Calculated properties

| Crystal | System | Method | Remark | Total ionization cross section at an incident electron energy of 70 eV [Å²] | Total ionization cross section at an incident electron energy of 100 eV [Å²] | Total ionization cross section at an incident electron energy of 200 eV [Å²] | Total ionization cross section at an incident electron energy of 500 eV [Å²] | Total ionization cross section at an incident electron energy of 1000 eV [Å²] |
|---|---|---|---|---|---|---|---|---|
| gaseous WH2F3 | name: trifluorodihydridotungsten | binary-encounter-Bethe (BEB) theory on G0W0 levels//ωB97X-D3(BJ) | not checked against measurements | 8.66 | 9.00 | 7.94 | 5.10 | 3.21 |
| gaseous AlMe2(OPh) | name: dimethyl(phenoxo)aluminium | binary-encounter-Bethe (BEB) theory on G0W0 levels//ωB97X-D3(BJ) | not checked against measurements | 25.2 | 24.3 | 19.1 | 11.1 | 6.74 |
| gaseous Mg(OiPr)2 | name: diisopropoxomagnesium | binary-encounter-Bethe (BEB) theory on Hartree-Fock orbitals with an ωB97M-V threshold | not checked against measurements | 21.8 | 21.4 | 17.2 | 10.2 | 6.19 |
| gaseous AsCl2(NEtMe) | name: dichloro(ethylmethylamino)arsine | binary-encounter-Bethe (BEB) theory on G0W0 levels//ωB97X-D3(BJ) | not checked against measurements | 21.8 | 20.9 | 16.2 | 9.32 | 5.60 |
| gaseous iPr-amd | name: the neutral radical of the N,N'-diisopropylacetamidinato ligand | binary-encounter-Bethe (BEB) theory on G0W0 levels//ωB97X-D3(BJ) | not checked against measurements | 26.9 | 26.2 | 20.8 | 12.2 | 7.36 |
| gaseous Ta(NEt)Br3 | name: tribromo(ethylimido)tantalum | binary-encounter-Bethe (BEB) theory on G0W0 levels//ωB97X-D3(BJ) | not checked against measurements | 25.1 | 23.9 | 18.3 | 10.5 | 6.27 |
| gaseous FeI2(CO) | name: carbonyldiiodoiron | binary-encounter-Bethe (BEB) theory on G0W0 levels//ωB97X-D3(BJ) | not checked against measurements | 17.0 | 16.1 | 12.6 | 7.47 | 4.57 |
| gaseous SeH(tBu) | name: (tert-butyl)hydridoselenium | binary-encounter-Bethe (BEB) theory on G0W0 levels//ωB97X-D3(BJ) | not checked against measurements | 16.7 | 15.9 | 12.2 | 6.96 | 4.17 |
| gaseous BCl(OMe) | name: chloro(methoxo)boron | binary-encounter-Bethe (BEB) theory on G0W0 levels//ωB97X-D3(BJ) | not checked against measurements | 9.72 | 9.51 | 7.59 | 4.47 | 2.72 |